compound & space group & case & functional & remark & result \\
\hline
clean Mo(110) & - & surface Mo atom (bonded to 10 Mo, and to F and Si of the adsorbate; level with the adsorbate-free surface's top heavy atom) beside intact adsorbed SiF2, surface coverage 0.89 nm⁻² & r2SCAN ΔSCF on r2SCAN+rVV10 geometries & its lab check passed, but had no case like this & Mo 3d5/2 BE (vs. E$_{F}$, one-point calibration to experiment) 227.81 eV; Mo 3d5/2 BE shift from the substrate signal -0.09 eV; ΔBE_initial(Mo 3d5/2) vs. substrate peak 0.03 eV; final-state term of ΔE$_{B}$(Mo 3d5/2) relative to the substrate peak -0.12 eV \\
clean monoclinic ZrO$_{2}$(-111) surface & - & N atom (bonded to 2 C and Sn; one of 2 alike) of intact adsorbed Sn(NMe2)4, surface coverage 0.75 nm⁻² & r2SCAN ΔSCF on r2SCAN+rVV10 geometries & its lab check passed, but had no case like this & N 1s binding energy (referenced to the vacuum level of the adsorbate-free surface, calibrated to one measured line) 402.32 eV \\
aqueous-phase silicon–nitrogen bond scission by two HF in silicon nitride modeled as the Si(NH$_{2}$)(OH)$_{2}$-NHSiH$_{3}$ cluster & - & 3 additional explicit water molecules, 1 M preassociated etchant, associative pathway & B3LYP-D4/C-PCM & this method missed its lab check; probably overstates the barrier, as another protonated group would leave first; ωB97M-V's Si-N barriers are far below those from measured etch rates & ΔG at 25 °C from the lower to the upper of the two points defining the ωB97M-V barrier 20.6 kJ/mol \\
sphalerite ZnSe & - & Li atom occupying a Zn lattice site neighboring a Li atom occupying a Zn lattice site ($\mathrm{Li_{Zn}}$–$\mathrm{Li_{Zn}}$), charge 0, Cs symmetry, local vibrational mode: the 3rd highest of 4 & PBEsol at r2SCAN's lattice & - & harmonic frequency calculated in the 64-atom host supercell with one k-point 413 cm-1 \\
gaseous P(NCO)3 & - & name: tris(isocyanato)phosphine & G0W0@ωB97X-D3(BJ)//ωB97X-D3(BJ) & - & electron binding energy of occupied level 1, numbered downward from the highest with degenerate levels taken together 10.0 eV; electron binding energy of occupied level 2, numbered downward from the highest with degenerate levels taken together 11.4 eV; electron binding energy of occupied level 3, numbered downward from the highest with degenerate levels taken together 12.5 eV; electron binding energy of occupied level 4, numbered downward from the highest with degenerate levels taken together 14.6 eV; electron binding energy of occupied level 5, numbered downward from the highest with degenerate levels taken together 16.4 eV; electron binding energy of occupied level 6, numbered downward from the highest with degenerate levels taken together 16.7 eV \\
Fe5 cluster on freestanding monolayer MoS$_{2}$ with one in 16 top S atoms missing & - & - & r2SCAN+rVV10 & this method missed its lab check; reactions weren't searched for, so a lower one may exist & energy of the surface-bond-breaking configuration relative to the lowest-energy intact configuration 0.03 eV \\
3C-SiC (F-43m) with Be on 3.12% of the C sites (1.5×10²¹ cm⁻³) & - & periodic array of neutral dopants, at the undoped r2SCAN lattice, site symmetry -42m, no spin-orbit coupling & HSE06 on r2SCAN geometries & not checked against measurements; another form is close in energy, and other methods may prefer it; the valence band edge is ill-defined & theoretical mean energy of the second-lowest minority-spin Be p level in the gap (above the valence band edge) 1.92 eV; theoretical bottom of the second-lowest minority-spin Be p level in the gap (above the valence band edge) 1.92 eV; theoretical top of the second-lowest minority-spin Be p level in the gap (above the valence band edge) 1.92 eV; filling of the second-lowest minority-spin Be p level in the gap 0.0 %; share on Be of the second-lowest minority-spin Be p level in the gap 26 % \\
bare Ru(0001) & - & C atom (bonded to H, 2 C and Co, and to Ru of the surface; one of 4 alike) of intact adsorbed CoCp2, coverage 0.99 per nm² & r2SCAN on r2SCAN+rVV10 geometries & may be in another magnetic state & Bader charge on C in the ground state -0.19 e; Bader charge of C with the core hole (hole charge included) -1.22 e; change in adsorbate Bader electron population from the ground state to the core-hole state (overestimates electron transfer) 0.95; peak-to-peak variation of the initial-state carbon 1s shift among like atoms 0.24 eV \\
interstitial O near the orthorhombic Hf$_{0.5}$Zr$_{0.5}$O$_{2}$(100)/amorphous SiO$_{2}$ interface & - & 0.4 Å into the orthorhombic Hf0.5Zr0.5O2 from interface 2, bonded to 1 Hf + 1 Si + 1 Zr at charge +2, bonded to 1 Hf + 1 Si + 1 Zr at charge -2 & TASK & one site in one model; the defect moves or rebonds away from this site; the same calculation in HSE06 missed its lab check & trap energy above the o-Hf$_{0.5}$Zr$_{0.5}$O$_{2}$ valence band maximum, +1/0 transition 0.97 eV; trap energy above the o-Hf$_{0.5}$Zr$_{0.5}$O$_{2}$ valence band maximum, 0/-2 transition 1.69 eV \\
non-crystalline Ga$_{2}$O$_{3}$ & - & O atom (bonded to 3 Ga; 3.79 Å from the defect) at interstitial H (charge +1; as a hydroxyl; nearest metals Ga at 2.4 Å, Ga at 2.5 Å, Ga at 2.8 Å, Ga at 3.0 Å and Ga at 3.1 Å) & DFT-r2SCAN & such values missed their lab check; a learned potential made the glass; includes a lasting rearrangement of the glass; the sign means little, as η is near 1 & ¹⁷O quadrupolar coupling constant C_Q -4.66 MHz; quadrupole asymmetry parameter η 0.99 \\
breaking of the boron–oxygen bond of BF$_{2}$–OSi(OH)$_{3}$, a molecular model of borosilicate glass, by the F⁻ anion in water & - & associative pathway, 3 additional explicit waters, etchant concentration 1 mol/L & ωB97M-V/SMD//B3LYP-D4 & this method missed its lab check; the change with temperature is unreliable; the vibrations don't confirm a saddle & activation free energy at 80 °C (largest rise from the reactants or any earlier minimum, on or off the pathway) 96.0 kJ/mol; log10 of the reaction rate per bond in 1/s from the Eyring equation at 80 °C with 1 M etchant -1.3 \\
second intermediate in the aqueous cleavage of the Si-O bond of SiF3-OGa(OH)2(H2O) (a cluster model of a silicate of Ga) by water (helped by H3PO4) & - & 3 further explicit waters, etchant at 1 mol/L, associative path; at this point: adduct & ωB97M-V/SMD//B3LYP-D4 & - & Si-O WBO (bond to leaving group) 0.59; partial charge on the central Si from IAO population analysis 2.02 e; IAO-derived partial atomic charge on the O being displaced -0.84 e \\
IrO$_{2}$ & P4$_{2}$/mnm, #136 & diffusion of interstitial Os & DFT-r2SCAN & not checked against measurements; a structure wasn't relaxed in its final electronic state & activation energy for migration in the [001] direction 0.39 eV; barrier to long-range 3D migration 1.59 eV; formation energy of the highest transition state for Os migration, referenced to bulk Os 5.99 eV; energy of the true interstitial relative to the lowest-energy configuration, in which it occupies a host site 0.19 eV; diffusion barrier between interstitial sites, excluding paths that rest on a host atom's site 0.20 eV \\
elementary step SiCl$_{4}$* → SiCl$_{3}$* + Cl* on the Si-terminated (10-12) surface of NbSi$_{2}$ at a preadsorbed Si coverage of 13.7 nm⁻² & - & surface cell area 1.53 nm² & rev-vdW-DF2 & this method missed its lab check on clean surfaces' barriers; the layer has a lower arrangement that the search missed; it binds differently on the clean surface & TS energy shift, covered minus clean surface, gas-referenced -0.14 eV \\
the reaction Ti(CH3)Cl* → TiCl* + CH3* on Si/Ti-terminated Ti5Si3(0001) & - & - & rev-vdW-DF2 & this method missed its lab check; the program warned about an electronic state & activation barrier relative to the adsorbed reactant 0.60 eV \\
h-BN & - & Si atom occupying a B lattice site ($\mathrm{Si_{B}}$), total spin moment of 0 μB in the +1 charge state and 1 μB in the 0 charge state & DFT-r2SCAN & one vibration describes it poorly; from an extrapolated curve; such barriers missed their lab check, and real ones can be far lower & classical barrier to electron trapping by the defect in charge state +1, from configuration-coordinate curves 0.02 eV; electron capture barrier from Marcus theory (initial charge state +1) 0.00 eV; ΔE$_{b}$ for h⁺ capture (Marcus), initial charge state 0 0.09 eV \\
single Cr atom adsorbed at an A-type, square-microfaceted step of Au(111) & - & - & transition-state theory on PBEsol with r2SCAN+rVV10's prefactor & the same calculation in r2SCAN+rVV10 missed its lab check on barriers & edge-diffusion jump rate per path along the base of the step at 25 °C 7600 s⁻¹; edge-diffusion jump rate per path along the base of the step at 100 °C 440000 s⁻¹; edge-diffusion jump rate per path along the base of the step at 250 °C 4.4e+07 s⁻¹; edge-diffusion jump rate per path along the base of the step at 400 °C 5.8e+08 s⁻¹ \\
amorphous 1:1:4 indium-gallium-zinc oxide & - & O atom (of those within 4 Å) whose 1s level changes most at an O vacancy holding two H (charge 0) & LAK on r2SCAN geometries & such values missed their lab check; a learned potential made the glass; some sites include a lasting rearrangement of the glass & average absolute ¹⁷O quadrupole coupling constant C_Q for 6 sites 2.38 MHz; lowest absolute value of C_Q(¹⁷O) across 6 sites 1.93 MHz; maximum magnitude of the ¹⁷O quadrupolar coupling constant C_Q over 6 sites 3.01 MHz; SD (1σ) of abs(C_Q) for ¹⁷O over 6 sites 0.43 MHz \\
Si-I & - & substitutional As neighboring substitutional Pt ($\mathrm{As_{Si}}$–$\mathrm{Pt_{Si}}$), most stable configuration of each charge state & DFT-HSE06 & - & lowest principal elastic dipole moment at charge +1 and E$_{F}$ = E$_{v}$ (positive sign: defect expands the lattice) -6.0 eV; elastic dipole tensor, middle principal component, q = +1, E$_{F}$ at VBM, positive if the defect expands the lattice -6.0 eV; maximum principal elastic dipole, charge +1, E$_{F}$ − E$_{VBM}$ = 0 (positive for expansion) 12.0 eV \\
beta-Si$_{3}$N$_{4}$ & - & Hf atom occupying a Si lattice site neighboring the N vacancy ($\mathrm{Hf_{Si}}$–$\mathrm{V_{N}}$), N sublattice position coordinated by 3 Si atoms, mean separation 1.73 Å, total spin magnetization 0 μB (charge state -1), 1 μB (charge state -2), metastable state of the -2 defect & DFT-r2SCAN & this method missed its lab check & (-/2-) CTL above the VBM 4.35 eV; (-/2-) CTL below the CBM 0.64 eV \\
wurtzite InN & - & Si atom occupying an In lattice site ($\mathrm{Si_{In}}$), q = +1 & DFT-HSE06 & - & shortest Si–N interatomic distance 1.81 Å; bond-stretching force constant k between Si and its nearest N neighbor 9.1 eV/Å²; d(Si–N) for the 2nd–4th nearest N atoms 1.82 Å; radial force constant k$_{r}$ between Si and each of the 2nd to 4th closest neighbouring N atoms 8.0 eV/Å² \\
cubic BN (F-43m) with Se on 3.12% of the N sites (2.7×10²¹ cm⁻³) & - & periodic array of neutral dopants, at the undoped r2SCAN lattice, no spin-orbit coupling & HSE06 on r2SCAN geometries & this method missed its lab check & electron optical mass (pristine host, rigid-band model, same carrier concentration) 0.431 m₀; unscreened plasma energy of the undoped host in the rigid-band approximation at the same electron concentration 2.92 eV \\
Ti adatom on Cu(110) & - & - & r2SCAN+rVV10 & this method missed its lab check on barriers; the adatom is metastable, as it's lower once it enters or rearranges the surface; a lower route may have been missed & E$_{a}$ (exchange mechanism, adatom with surface atom) 0.294 eV \\
Ta-terminated (0001) face of θ-TaN & - & ordered monolayer of the phosphonic acid C10H6F17O3P (R-PO(OH)2 → RPO3H* + ½ H2, R = 1H,1H,2H,2H-perfluorodecyl) & rev-vdW-DF2 & not checked against measurements; the uncoated surface has a lower, rebuilt form; a small difference, which magnifies errors; at one density or more, a head's P has sunk onto the metal, so it's no plain phosphonate; at one density or more, a packing that reacted further is lower, so the layer may not last; at one density or more, a proton has passed between the heads, so the equation gives their average form & ΔE per added molecule (3.36 → 3.84 molecules/nm², ΔE < 0 favorable) -7.7 eV \\
bilayer of α-In2Se3-type In2Te3 (fourfold side down) on α-In2Se3-type In2Te3 (fourfold side up) in AcBbA CbBaC stacking & - & stacking order: bottom → top, anions: uppercase & r2SCAN+rVV10 & not checked against measurements & energy relative to AcBbA BaAcB stacking -4.60 meV per unit cell; vertical distance between the nearest atomic planes of adjacent layers 3.334 Å; interlayer shear phonon frequency with the layers treated as rigid 11.1 cm-1; layer-breathing phonon frequency with the layers treated as rigid 16.8 cm-1 \\
aqueous-phase HF$_{2}$⁻ attack cleaving the Mo–N linkage of the MoO$_{2}$(OH)-NHMoO$_{2}$OH cluster representing an oxidized molybdenum nitride surface & - & 3 additional explicit water molecules, 1 M etchant, pathway in which the metal first binds the incoming group & ωB97M-V/SMD//B3LYP-D4 & this method missed its lab check; another path, with a much lower barrier, may be taken instead; the metal has fewer neighbors than in many solids, so may react far more easily than its film; the metal may hold too few waters; ωB97M-V's barriers on metals are below measured ones; forms with a further bridge, which can be much lower, were left out & Gibbs free energy of activation ΔG‡ at 25 °C for the greatest climb from the reactants or any previously reached minimum 20.9 kJ/mol; log10 of the reaction rate per bond in 1/s from the Eyring equation at 25 °C with 1 M etchant 9.1 \\
tetragonal SrTiO$_{3}$ & I4/mcm, #140 & Ir atom occupying a Ti lattice site ($\mathrm{Ir_{Ti}}$), total spin moment of 3 μB in the +2 charge state and 2 μB in the +1 charge state & DFT-r2SCAN & the carrier changes its orbital on the way; depends on the cell's size; may include a distortion of the host itself; from an extrapolated curve; such barriers missed their lab check, and real ones can be far lower & classical barrier to electron trapping by the defect in charge state +2, from configuration-coordinate curves 0.15 eV; classical hole trapping barrier from configuration-coordinate potential energy curves, defect charge +1 before capture 0.01 eV \\
amorphous oxide of Ga and Zn in the atomic ratio 2:1 & - & O atom (bonded to 2 Ga and 1 Zn; 2.48 Å from the defect) at an O vacancy holding one H (charge -1; as H on metal; the missing O was bonded to 2 Ga and 2 Zn; nearest metals Ga at 1.8 Å, Zn at 2.1 Å, Zn at 2.1 Å, Ga at 2.4 Å and Ga at 3.3 Å) & LAK on r2SCAN geometries & such values missed their lab check; a learned potential made the glass; metals trap two of the electrons; includes a lasting rearrangement of the glass & ¹⁷O quadrupolar coupling constant C_Q 5.05 MHz \\
one Co atom on a free-standing trigonal-prismatic (1H) MoSe$_{2}$ monolayer with two adjacent Se top-bottom pairs missing & - & - & RPBE on r2SCAN+rVV10 geometries & the same calculation in r2SCAN+rVV10 missed its lab check; the path didn't fully converge & saddle-point energy for permeation relative to the free atom -2.71 eV; energy at the through-sheet saddle point with respect to an adatom on the defect-free sheet -1.13 eV \\
bare Ir(111) & - & ordered monolayer of the carboxylic acid C7H6O2 (R-COOH → RCOO* + ½ H2, R = phenyl), 3.93 molecules per nm², 2 per cell & rev-vdW-DF2 & this kind of calculation missed its lab check & z$_{max}$(molecules) − z$_{max}$(uncoated surface), excluding H atoms 6.7 Å \\
rutile GeO2 (P42/mnm) with Nb on 2.08% of the Ge sites (7.5×10²⁰ cm⁻³) & - & periodic array of neutral dopants, at the undoped r2SCAN lattice, no spin-orbit coupling & DFT-r2SCAN & not checked against measurements & change in VBM energy due to doping, with the host atom cores as reference -0.011 eV; valence-band-edge spectral weight after doping 99 %; projection of the VBM state onto Nb 0.0 %; VB edge exchange splitting (minority spin minus majority spin) -0.001 eV; ΔE$_{CBM}$ (doped minus undoped, host cores aligned) 0.104 eV; unfolded spectral weight of the conduction band minimum 95 % \\
corundum (Al$_{2}$O$_{3}$) & - & C atom occupying an Al lattice site neighboring an Y atom occupying an Al lattice site ($\mathrm{C_{Al}}$–$\mathrm{Y_{Al}}$), charge +2, spin 1/2, about C1 symmetry, nucleus: Al with 6 O at 1.81 to 2.01 Å, 2.01 Å from the atom with the most spin & DD-PBE0 on HSE06 geometries & the isotropic part lacks core polarization & isotropic ²⁷Al HFCC -11.1 MHz; ²⁷Al dipolar hyperfine coupling b (A$_{∥}$ = a$_{iso}$ + 2b) 0.88 MHz \\